According to DFT (r2SCAN), tetragonal ScNi4As2 (P42/mnm) has a r2SCAN resistivity of a square wire of width 8 nm at 300 K of 29.3 micro-ohm cm. According to DFT (r2SCAN), cubic Ba3Bi4O12 (Im-3m) has a r2SCAN resistivity of a square wire of width 8 nm at 300 K of 78.4 micro-ohm cm.